## monoclinic Rh3SbTe5 (space group Cm, No. 8)
r2SCAN+rVV10 results
heat of formation: -0.49 eV/atom

## tetragonal MnFeB (space group P4/mbm, No. 127)
r²SCAN results
heat of formation: -0.23 eV/atom